compound & space group & system & functional & remark & result \\
\hline
Al$_2$Cu & I4/mcm & Ta dopant on a Cu site, rich conditions defined by equilibrium with the elemental solids or by vacancy formation energies falling to zero, other intermetallic or compound phases disregarded & optB86b-vdW on r2SCAN geometries & not checked against measurements & solution energy (Cu-rich, Ta from bulk Ta) 1.88 eV; solution energy (Al-rich, Ta from bulk Ta) 1.40 eV \\
zinc-blende GeSi & F$\bar{4}$3m & Cr interstitial defect & HSE & - & distance from the Cr atom to its nearest neighbour, Si (charge +1) 2.49 Å; distance from the Cr atom to its nearest neighbour, Si (charge 0) 2.43 Å \\
Si dangling bond (back-bonded to two Ge and one O) near the HfO$_2$/SiO$_2$/Si$_{0.75}$Ge$_{0.25}$(001) interface with Si$_{0.75}$Ge$_{0.25}$ strained to Si & - & 0.4 Å into the Si0.75Ge0.25 from interface 4, the lower (001) face of Si0.75Ge0.25 against SiO2, total charge 0, reaction: Si• + H2O → Si-OH + H & RPBE + transition-state theory with a kT/h prefactor & one path at one site in one model; the released atom ends up bonded, not free; not checked against measurements & log10 of the zero-point-corrected forward rate per second (at 125 °C) -5.6; log10 of the zero-point-corrected forward rate per second (at 400 °C) 2.2 \\
amorphous Zn2SiO4 & - & reaction Zn-O + H2O → Zn-OH + H-O of one molecule with one Zn-O bond, lowest found in a search over such bonds & PBE0-D3(BJ) on r2SCAN+rVV10 geometries & the same calculation in r2SCAN+rVV10 missed its lab check on reaction energies; a learned potential made the glass; the search is unsure in glasses with a metal; includes a settling of the glass itself & reaction energy (from the free gas and the empty glass, negative if favourable) -1.48 eV \\
gas-phase dissociative electron attachment e⁻ + Nb(NtBu)(NEt2) → Nb(NtBu)⁻ + NEt2 & - & - & ωB97M-V//ωB97X-D3(BJ) & not checked against measurements; a ground state's spin is unsure & thermochemical threshold energy at 0 K 2.38 eV \\
saturated GaN(10$\bar{1}$0) with one Ga–NH$_2$ bond per topmost Ga and one N–H bond per topmost N & - & band of the antisymmetric N-H stretch of weakly hydrogen-bonded NH2 bonded to Ga (6 modes per cell), cell covering 1.0 square nanometres & r2SCAN+rVV10 & not checked against measurements & infrared intensity (per cell, field normal to the surface) 0.1 km/mol \\
gas-phase reaction MoOF3 + NH3 → MoOF2(NH2) + HF & - & - & ωB97M-V//PBE0-D3(BJ) & not checked against measurements & reaction enthalpy at 298 K 29.6 kJ/mol; Gibbs energy of reaction at 298 K and 1 bar 34 kJ/mol; Gibbs energy of reaction at 500 K and 1 bar 35 kJ/mol; Gibbs energy of reaction at 700 K and 1 bar 34 kJ/mol \\
the reaction RuO(dmbd)* → Ru(dmbd)* + O* on Ru(10-15) & - & dmbd: 2,3-dimethylbutadiene & harmonic transition-state theory on rev-vdW-DF2 & this method missed its lab check on barriers; the barrier may be too low, as DFT didn't follow the whole path & log10 of the forward rate constant in s⁻¹ (200 °C) 8.2; log10 of the forward rate constant in s⁻¹ (300 °C) 9.1; log10 of the forward rate constant in s⁻¹ (400 °C) 9.7; log10 of the backward rate constant in s⁻¹ (300 °C, per site at unit coverages) 5.4 \\
(111)-oriented polar orthorhombic Hf$_{0.5}$Zr$_{0.5}$O$_2$ (space group Pca2_1) between short-circuited (0001)-oriented ruthenium electrodes & - & 6 cation planes thick, ordered alloy, hcp Ru strained to fit the film, abrupt single-domain model, polarization counted from cubic fluorite, with 1/2 O added for each outermost cation at its top interface, polarized away from the top interface, at the interface that the polarization points toward & r2SCAN+rVV10 & not checked against measurements & areal density of contacts from the film's Hf to the electrode's Ru 13.3 per nm²; shortest length of contacts from the film's Hf to the electrode's Ru 3.02 Å; mean length of contacts from the film's Hf to the electrode's Ru 3.32 Å \\
bilayer of PtSSe (S-Pt-Se from the bottom) on H-MoTe2 in AbA CaB stacking & - & stacking listed bottom to top, anions in uppercase, layers strained to a common in-plane lattice constant & HSE06 on r2SCAN+rVV10 geometries & not checked against measurements & valence band maximum relative to the vacuum above (at K) -4.665 eV; share of the valence band maximum on layer 1 from the bottom 98 %; share of the valence band maximum on layer 2 from the bottom 2 %; conduction band minimum relative to the vacuum above (at 0.73 of the way from Γ to K) -3.915 eV; share of the conduction band minimum on layer 1 from the bottom 4 %; share of the conduction band minimum on layer 2 from the bottom 96 % \\
single gas-phase pair of neutral O atoms & - & lowest electronic state obtained, classical binary collision, repulsive part of the potential only, energy in the centre-of-mass frame & scalar-relativistic r2SCAN & not checked against measurements; the basis may hold a barely bound electron too tightly & momentum-transfer cross section (at 100 eV) 1.21 Å²; momentum-transfer cross section (at 300 eV) 0.696 Å²; momentum-transfer cross section (at 1000 eV) 0.295 Å²; momentum-transfer cross section (at 3000 eV) 0.101 Å² \\
the gas-phase ion-pair formation e⁻ + WOF4(AsH3) → WF4(AsH3)⁺ + O⁻ + e⁻ & - & - & ωB97M-V//ωB97X-D3(BJ) & not checked against measurements & thermochemical threshold energy at 0 K 13.23 eV \\
Zr(NMe2)4 adsorbed on β-Si3N4(0001) with 6.0 F and 6.0 NH per nm² & - & coverage 0.67 per nm², reacted: split into ZrC6H18N3F (with F from the surface, unbound) and C2H6N (on Si), 1 Zr-N bond opened & rev-vdW-DF2//r2SCAN+rVV10 & not checked against measurements; other products may be lower & reactive adsorption energy from the gas (negative if exothermic) -1.25 eV \\
surface reaction Al(CH$_3$)I_ads → AlI_ads + CH$_3$_ads on Al$_3$Ta(110), Al termination & - & - & harmonic transition-state theory on optB88-vdW//rev-vdW-DF2 & the same calculation in rev-vdW-DF2 missed its lab check on barriers; the surface itself rearranges; the saddle has no imaginary mode on a rigid slab & log10 of the backward rate constant in s⁻¹ (300 °C, per site at unit coverages) 9.8 \\
α-cristobalite SiO$_2$(101) surface with 4.9 single silanol groups per nm² & - & O atom (in C4H10AlO4; bonded to C and Al; accepting an H bond from O) of the adsorbed product of the step O-AlMe(OiPr)* + O3 → O-Al(OiPr)(OOOMe)* (earlier: AlMe2(OiPr) monomer binds at O-H and loses Me as CH4), surface coverage 0.61 nm⁻² & HSE06 ΔSCF on r2SCAN+rVV10 geometries & not checked against measurements; the product may have lower forms & core-level O 1s binding-energy shift (relative to O bonded to C and Al in gaseous AlMe2(OiPr)) 0.31 eV \\
clean Si(001) 2×1 & - & reaction C2H4(g) → C2H4* (addition to dangling bonds; one C atom bonds to each site) at neighbouring atoms of two dimers in one row (bare Si and bare Si), cell cross-section 2.36 nm² parallel to the surface & transition-state theory on rev-vdW-DF2//r2SCAN+rVV10 & r2SCAN+rVV10 missed its lab check on barriers; a state with two lone dangling bonds may have a lower, spin-polarized form & log10 of the rate of crossing the barrier in s⁻¹ (from the gas at 1 Torr, per free site, 600 °C) 4.7; log10 of the rate of crossing the barrier in s⁻¹ (from the gas at 1 Torr, per free site, 800 °C) 4.2; log10 of the rate of crossing the barrier in s⁻¹ (from the gas at 1 Torr, per free site, 1000 °C) 3.9; log10 of the rate constant of crossing the barrier in s⁻¹ (from the adsorbed state, 400 °C) 11.7; log10 of the rate constant of crossing the barrier in s⁻¹ (from the adsorbed state, 600 °C) 11.9; log10 of the rate constant of crossing the barrier in s⁻¹ (from the adsorbed state, 800 °C) 12.0 \\
polar orthorhombic (Pca21) Hf0.5Zr0.5O2 & - & (101) film at -1% biaxial strain, one quasi-random Hf16Zr16O64 cell, single domain, axis 1 the long one and 3 along the polarization as counted from fluorite & r²SCAN & not checked against measurements & elastic constant C44 95 GPa; elastic constant C55 94 GPa; elastic constant C66 137 GPa \\
NaPd3O4 & Pm-3n & r2SCAN structure & r2SCAN + Boltzmann transport with a constant mean free path & this method missed its lab check; the bands' parts of the mean Hall coefficient nearly cancel, so unequal scattering could change even its sign & apparent carrier density from the size of the mean Hall coefficient at 295 K 8.64 ×10²² cm⁻³; Hall mobility at 295 K per nm of mean free path 0.339 cm²/(V s) \\
rock-salt CNb & - & - & r2SCAN + Boltzmann transport with electron-phonon scattering & this method missed its lab check & phonon-limited resistivity at 295 K 24.5 μΩ cm; electron mean free path at 295 K, as ρλ over the phonon-limited resistivity 2.93 nm \\
Li/1H-WS$_2$ free-standing monolayer with one S2 double vacancy, both S atoms of a column removed (one Li atom) & - & - & r2SCAN+rVV10 & this method missed its lab check; the path crosses beside the opening & energy relative to the free atom (at the transition state for passing through) 2.72 eV; energy relative to bulk Li (at the transition state for passing through) 4.34 eV; energy relative to an adatom on the pristine sheet (at the transition state for passing through) 4.17 eV \\
reaction HF* → F* + H* on Si/Ti-terminated C54-TiSi2(131) (axes a < b < c) & - & - & RPBE//rev-vdW-DF2 & - & activation barrier from the adsorbed reactant 0.02 eV; energy of the transition state relative to the gas-phase reactant -0.49 eV \\
O$_4$Pt$_3$ & Pm$\bar{3}$n & DFT-r2SCAN optimised crystal structure & r2SCAN + Boltzmann transport with a constant mean free path & this method missed its lab check; the bands' parts of the mean Hall coefficient nearly cancel, so unequal scattering could change even its sign & ordinary weak-field Hall coefficient at 295 K (negative if electron-like) 1.00 ×10⁻¹⁰ m³/C \\
diamond (C) & - & O substitutional, charge state -2, free-carrier scattering neglected, defect concentration 1 × 10²⁰ cm⁻³, T = 300 K, RTA & PBEsol (partly with r2SCAN force constants) + T-matrix and Boltzmann transport & the same calculation in r2SCAN missed its lab check on dopants that give free carriers; from a small supercell, whose images affect the defect strongly & phonon frequency (below which 50% of the heat is carried) 5.3 THz; phonon mean free path (below which 50% of the heat is carried) 2000 nm \\
monolayer of MoS2, with one top S in 16 missing & - & recoil ejection of S from the surface, momentum imparted along the outward normal to the topmost atom, S, held to the surface by 3 S-Mo bonds, 1.40 nm² surface cell at 0 K & r2SCAN+rVV10 on r2SCAN geometries & not checked against measurements & frozen-atom removal energy (to take neutral S far away with every atom frozen) 6.30 eV \\
NiSi$_2$ & Fm$\bar{3}$m & substrate-free layer, 0.62 nm thick, parallel to the (111) plane, 6-atomic-layer slab, both surfaces Si-terminated, unrelaxed spacing of 0.78 Å to the subsurface Ni layer, ordered N adlayer (8 atoms/nm²) on the top surface, T = 300 K, transport along [10$\bar{1}$] & r²SCAN & not checked against measurements; the adsorbed layer is unstable against desorbing as molecules & ballistic conductance per width (Fermi level shifted by -0.2 eV) 3.94 G₀/nm; ballistic conductance per width (Fermi level shifted by -0.1 eV) 3.63 G₀/nm; ballistic conductance per width (Fermi level shifted by +0.1 eV) 3.27 G₀/nm; ballistic conductance per width (Fermi level shifted by +0.2 eV) 3.07 G₀/nm \\
Si$_2$H$_6$(ads) → SiH$_3$SiH$_2$(ads) + H(ads) on Si-terminated Mo$_3$Si(110) & - & - & optB88-vdW//rev-vdW-DF2 & the same calculation in rev-vdW-DF2 missed its lab check; an adsorbate has partly split; the barrier may be too low, as DFT didn't follow the whole path & activation barrier from the adsorbed reactant 0.28 eV \\
InAs (F-43m) with 6.25% of the In atoms replaced by Ge (1.1×10²¹ cm⁻³) & - & neutral dopants in a periodic supercell, undoped r2SCAN+rVV10 lattice parameters & r²SCAN & the same calculation in HSE06 missed its lab check & change from spin-orbit coupling in the optical effective mass (undoped host with as many electrons in rigid bands) 0.0 % \\
Ti substituting for Al at the Σ3 (112)[1$\bar{1}$0] symmetric tilt grain boundary in CsCl-type NiAl & - & areal solute density 1.24 atoms/nm² & r²SCAN & not checked against measurements & segregation energy from the same sort of site in bulk NiAl (negative if bound) (most stable site) -0.06 eV \\
Ir(100) slab with a single Ga-for-Ir substitution at 1.8 Å depth & - & - & BEEF-vdW on rescaled rev-vdW-DF2 geometries & the same calculation in rev-vdW-DF2 missed its lab check on pure metals; the real surface reconstructs, unlike this one & substitution energy (Ga taken from gaseous GaH3 minus 3/2 H2, Ir returned to solid Ir) -1.71 eV; segregation energy (from the like site 3.8 Å deep, negative if this site is favored) -0.10 eV \\
GeClBr$_3$ → GeBr$_3$ + Cl (gas phase) & - & - & r2SCAN-D4//ωB97X-D3(BJ) & not checked against measurements & bond dissociation energy at 0 K 3.54 eV \\
neutral complex [Sr(HPO$_4$)(H$_2$O)$_7$] in water & - & square antiprismatic, singlet, ligand bound by 1 phosphoryl O, protonated at phosphoryl O; ligand, in any protonation state: phosphate & ωB97M-V/SMD//B3LYP-D4 with no outer waters & - & intrinsic atomic orbital charge on Sr 1.79 e; intrinsic atomic orbital charge on the HPO4 ligand -1.67 e; mean intrinsic atomic orbital charge per water ligand -0.02 e; intrinsic atomic orbital charge on the most positive H 0.425 e \\
singly coordinated O with a dangling bond, bonded to one Si, near the SiO$_2$/Si(110) interface, interface model 2 & - & 3.6 Å into a-SiO$_2$ from interface 2 (E$_F$ = E$_{VBM}$ of Si, μ set by H$_2$ molecules) & HSE & one site in one model; not checked against measurements & formation energy from the H-passivated site (charge -1) 2.90 eV \\